Simulation summary

trigonal yttrium oxyfluoride, palladium interstitial defect
functional: r²SCAN
minimum Pd–O interatomic distance in charge state +4: 2.06 Å
minimum Pd–O interatomic distance in charge state +3: 2.08 Å
minimum Pd–O interatomic distance in charge state +1: 2.13 Å
minimum Pd–O interatomic distance in charge state 0: 2.16 Å
minimum Pd–F interatomic distance in charge state -2: 2.52 Å